DFT results

formula  case  functional  remark  result
gaseous ethylmethylamine (HNEtMe)  C atom (bonded to 3 H and N), isolated molecule  RPBE ΔSCF on r2SCAN+rVV10 geometries  -  C 1s core-electron binding energy (CEBE) relative to vacuum after calibration to a single measured line 291.26 eV; C 1s chemical shift referenced to the carbon atom bonded to 4 H in the free CH₄ molecule 0.42 eV
amorphous Al₂O₃ with 7.2 OH groups/nm²  C atom (in a molecule with no bond to the surface; bonded to 3 F and C) of intact adsorbed CF3COOH, coverage 0.90 per nm²  HSE06 ΔSCF on r2SCAN+rVV10 geometries  its lab check passed, but had no case like this; one small patch, and a learned potential made the glass; the surface is metastable, as it has a lower form; at best metastable, as a reacted form is lower  C 1s BE (vs. E_vac of the adsorbate-free surface, one-point calibration to experiment) 298.26 eV
HfO₂(-111) (monoclinic, hydroxylated, 2.3 terminal OH nm⁻² + 2.3 bridging OH nm⁻²)  C atom (bonded to 2 H and 2 C; one of 2 alike) of intact adsorbed butanal, coverage 0.76 per nm²  PBEsol ΔSCF on r2SCAN+rVV10 geometries  its lab check passed, but had no case like this; a bond of the surface opens  C 1s BE (vs. E_vac of the adsorbate-free surface, one-point calibration to experiment) 289.73 eV
pristine AlN (10-10) facet  C atom (bonded to 3 H and N; one of 2 alike) of intact adsorbed SiMe3(NMe2), coverage 1.08 per nm²  r2SCAN ΔSCF on r2SCAN+rVV10 geometries  its lab check passed, but had no case like this; at best metastable, as a reacted form is lower  C 1s BE (vs. E_vac of the adsorbate-free surface, one-point calibration to experiment) 290.95 eV
low-cristobalite SiO₂ (101) facet terminated by single silanols at 4.9/nm²  C atom (in C6H15HfO3; bonded to H, O and 2 C; one of 2 alike) of the adsorbed product of the step O-Hf(OiPr)3* + H2O → O-Hf(OH)(OiPr)2* + iPrOH (earlier: Hf(OiPr)4 monomer binds at O-H and loses OiPr as iPrOH), coverage 0.61 per nm²  r2SCAN ΔSCF on r2SCAN+rVV10 geometries  its lab check passed, but had no case like this; the product may have lower forms  C 1s BE (vs. E_vac of the adsorbate-free surface, one-point calibration to experiment) 291.99 eV
OH/H-terminated Si(100)-(2×1) (one of each per dimer, all OH on the same side of the dimer row)  C atom (in C2H4O2; bonded to 2 O and C, and to Si of the surface) of reacted acetic acid (inserted into a surface Si-Si bond), coverage 0.85 per nm²  HSE06 ΔSCF on r2SCAN+rVV10 geometries  other products may be lower  C 1s BE (vs. E_vac of the adsorbate-free surface, one-point calibration to experiment) 291.84 eV
bare NiSi(010), in the setting Pnma, whose b is the shortest axis  C atom (bonded to 3 H and C) of intact adsorbed HNEtMe, coverage 0.89 per nm²  RPBE ΔSCF on r2SCAN+rVV10 geometries  its lab check passed, but had no case like this; the thin slab distorts; the surface is metastable, as it has a lower form; the hole is probably overscreened in this small cell  BE(C 1s) relative to the Fermi edge with single-line experimental calibration 285.87 eV
Mo(110)-(2×1) with 0.5 ML of O in threefold hollow sites  C atom (bonded to 3 H and C; one of 2 alike) of intact adsorbed 3-hexyne, coverage 0.89 per nm²  r2SCAN ΔSCF on r2SCAN+rVV10 geometries  its lab check passed, but had no case like this; a bond of the surface opens  BE(C 1s) relative to the Fermi edge with single-line experimental calibration 284.37 eV
pristine β-Si₃N₄(0001)  C atom (in CH3; bonded to 3 H, and to Si of the surface; one of 3 alike) of reacted InMe3 (split into In (on N) and 3 × CH3 (on Si)), coverage 0.67 per nm²  r2SCAN ΔSCF on r2SCAN+rVV10 geometries  its lab check passed, but had no case like this; the surface is metastable, as it has a lower form; other products may be lower  C 1s BE (vs. E_vac of the adsorbate-free surface, one-point calibration to experiment) 289.50 eV
bare C54-phase TiSi₂(001)  C atom (bonded to O and Co, and to 2 Si and Ti of the surface) of intact adsorbed CoCp(CO)2, coverage 0.64 per nm²  PBEsol ΔSCF on r2SCAN+rVV10 geometries  its lab check passed, but had no case like this; the thin slab distorts; the surface is metastable, as it has a lower form; at best metastable, as a reacted form is lower; a bond of the surface opens  BE(C 1s) relative to the Fermi edge with single-line experimental calibration 284.49 eV
bare TiN(100)  C atom (bonded to 2 H and 2 C; one of 2 alike) of intact adsorbed BuOH, coverage 0.86 per nm²  RPBE ΔSCF on r2SCAN+rVV10 geometries  its lab check passed, but had no case like this; the hole is probably overscreened in this small cell  BE(C 1s) relative to the Fermi edge with single-line experimental calibration 286.39 eV
(2×2)-O_hcp/Ru(0001) at θ_O = 0.25  C atom (in CO; bonded to O, and to Ru of the surface) of reacted Cr(CO)6 (split into C5CrO5 (on Ru) and CO (on Ru)), coverage 0.99 per nm²  PBEsol ΔSCF on r2SCAN+rVV10 geometries  its lab check passed, but had no case like this; other products may be lower  BE(C 1s) relative to the Fermi edge with single-line experimental calibration 285.68 eV
pristine W(110)  C atom (bonded to H and 2 C, and to W of the surface; C-C 1.43 to 1.46 Å, C-surface W 2.52 Å; one of 3 alike) of intact adsorbed benzene, coverage 0.88 per nm²  r2SCAN ΔSCF on r2SCAN+rVV10 geometries  its lab check passed, but had no case like this  BE(C 1s) relative to the Fermi edge with single-line experimental calibration 284.52 eV
pristine RuAl (110) facet  C atom (in C2H7NSi; bonded to 3 H and N; one of 2 alike) of reacted SiH3(NMe2) (split into C2H7NSi (on Al and Ru) and 2 × H (on Ru)), coverage 1.00 per nm²  r2SCAN ΔSCF on r2SCAN+rVV10 geometries  its lab check passed, but had no case like this; other products may be lower  BE(C 1s) relative to the Fermi edge with single-line experimental calibration 285.31 eV
pristine Rh(111)  C atom (in C4H9S; bonded to 2 H and 2 C; one of 2 alike) of reacted BuSH (split into C4H9S (on Rh) and H (on Rh)), coverage 1.01 per nm²  PBEsol ΔSCF on r2SCAN+rVV10 geometries  its lab check passed, but had no case like this; other products may be lower  BE(C 1s) relative to the Fermi edge with single-line experimental calibration 284.33 eV
gaseous ethoxytrimethylsilane (SiMe3(OEt))  C atom (bonded to 3 H and C), isolated molecule  PBEsol ΔSCF on r2SCAN+rVV10 geometries  -  C 1s core-electron binding energy (CEBE) relative to vacuum after calibration to a single measured line 290.53 eV; C 1s chemical shift referenced to the carbon atom bonded to 4 H in the free CH₄ molecule -0.31 eV
diamond(100)-(2×1), with one H on each dimer atom  surface C atom (bonded to 4 C; 0.8 Å below the surface's top heavy atom; one of 16 alike)  r2SCAN ΔSCF on r2SCAN+rVV10 geometries  -  C 1s core-electron binding energy (CEBE) relative to vacuum after calibration to a single measured line 288.33 eV; carbon 1s core-electron binding energy shift (ΔCEBE) from the same level in the substrate 0.02 eV; initial-state part of BE(C 1s) − BE(substrate C 1s) -0.05 eV; C 1s final-state shift vs. the substrate line 0.07 eV
gaseous (N,N'-diisopropylacetamidinato)copper dimer ([Cu(iPr-amd)]2)  C atom (bonded to 3 H and C; C-C 1.51 Å; one of 2 alike), isolated molecule  PBEsol ΔSCF on r2SCAN+rVV10 geometries  its lab check passed, but lacked some of these elements  C 1s core-electron binding energy (CEBE) relative to vacuum after calibration to a single measured line 290.37 eV; C 1s chemical shift referenced to the carbon atom bonded to 4 H in the free CH₄ molecule -0.47 eV
gaseous N-methylmethanimine (MeNCH2)  C atom (bonded to 3 H and N), isolated molecule  RPBE ΔSCF on r2SCAN+rVV10 geometries  -  C 1s core-electron binding energy (CEBE) relative to vacuum after calibration to a single measured line 291.55 eV; C 1s chemical shift referenced to the carbon atom bonded to 4 H in the free CH₄ molecule 0.71 eV
gaseous acetylacetone (enol) (Hacac)  C atom (bonded to 3 H and C; C-C 1.50 Å), isolated molecule  r2SCAN ΔSCF on r2SCAN+rVV10 geometries  -  C 1s core-electron binding energy (CEBE) relative to vacuum after calibration to a single measured line 290.88 eV; C 1s chemical shift referenced to the carbon atom bonded to 4 H in the free CH₄ molecule 0.04 eV; initial-state contribution to the carbon 1s chemical shift from carbon with 4 bonded hydrogen neighbours in CH₄ vapour 0.69 eV; screening term in ΔEB(C 1s) relative to C bound to 4 H in CH₄(g) -0.65 eV
gaseous isopropanol (iPrOH)  C atom (bonded to 3 H and C; one of 2 alike), isolated molecule  PBEsol ΔSCF on r2SCAN+rVV10 geometries  -  C 1s core-electron binding energy (CEBE) relative to vacuum after calibration to a single measured line 290.59 eV; C 1s chemical shift referenced to the carbon atom bonded to 4 H in the free CH₄ molecule -0.25 eV
pristine Ir(111)  C atom (bonded to 3 H and C) of intact adsorbed EtSH, coverage 0.98 per nm²  PBEsol ΔSCF on r2SCAN+rVV10 geometries  its lab check passed, but had no case like this  BE(C 1s) relative to the Fermi edge with single-line experimental calibration 284.42 eV
gaseous tris(diethylamido)gallium (Ga(NEt2)3)  C atom (bonded to 2 H, N and C; one of 6 alike), isolated molecule  RPBE ΔSCF on r2SCAN+rVV10 geometries  its lab check passed, but lacked some of these elements  C 1s core-electron binding energy (CEBE) relative to vacuum after calibration to a single measured line 290.78 eV; C 1s chemical shift referenced to the carbon atom bonded to 4 H in the free CH₄ molecule -0.06 eV
gaseous tetramethoxygermane (Ge(OMe)4)  C atom (bonded to 3 H and O; one of 4 alike), isolated molecule  HSE06 ΔSCF on r2SCAN+rVV10 geometries  -  C 1s core-electron binding energy (CEBE) relative to vacuum after calibration to a single measured line 292.20 eV; C 1s chemical shift referenced to the carbon atom bonded to 4 H in the free CH₄ molecule 1.36 eV